Simulation summary

According to DFT (r2SCAN), K$_{4}$BN$_{2}$Cl (P6$_{3}$/mmc) has a cell volume per atom of 28.2 Å^3/atom. According to DFT (r2SCAN), BiInO$_{3}$ (Pbam) has a crystal density of 8.63 g/cc, a decomposition energy (negative if stable) of 52 meV/atom and a cohesion energy of 4.16 eV/atom. At the hybrid DFT (HSE06) level, La$_{5}$Cr$_{5}$O$_{14}$ (C2/c) shows a net magnetic moment μ of 0.00 Bohr magnetons per atom. At the r2SCAN+rVV10 level, Pd$_{3}$InAs$_{3}$ (P2$_{1}$) shows a crystal density of 8.70 g/cc, a decomposition energy (negative if stable) of 65 meV/atom, a cohesion energy of 3.97 eV/atom and a DOS at the Fermi level of 0.34 per eV per atom. At the r2SCAN+rVV10 level, ZnFeAl$_{2}$Te$_{6}$ (R$\bar{3}$m) shows a net magnetic moment μ of 0.00 Bohr magnetons per atom. According to DFT (r2SCAN), Cr$_{5}$In$_{3}$Si$_{2}$ (P$\bar{1}$) has a net magnetic moment μ of 0.00 Bohr magnetons per atom. At the DFT (r2SCAN) level, NaV6O15 (Cm) shows a cell volume per atom of 11.9 Å^3/atom. At the DFT (r2SCAN) level, Co3WN5 (P3m1) shows a ΔE$_{f}$ of -0.04 eV/atom. According to DFT (r2SCAN), Li$_{2}$Ti$_{2}$VN$_{5}$ (C2/c) has a crystal density of 3.60 g/cc, a decomposition energy (negative if stable) of 14 meV/atom and a cohesion energy of 5.48 eV/atom. According to DFT (r2SCAN), KMnMoO$_{4}$F (C2/c) has an E(lowest non-altermagnetic order) − E(lowest altermagnetic order) of -1.4 meV per magnetic atom. According to DFT-PBEsol, La$_{2}$Fe$_{4}$SnGe$_{3}$ (Amm2) has a maximum local magnetic moment of 1.57 Bohr magnetons, a saturation magnetization of 0.00 T, a spin polarization ratio at the Fermi energy (absolute value) of 0.00 % and a ferromagnetic stabilization energy relative to the lowest competing magnetic order of -27 meV per magnetic atom. At the DFT (r2SCAN) level, VZnC (C2/m) shows a net magnetic moment μ of 0.00 Bohr magnetons per atom.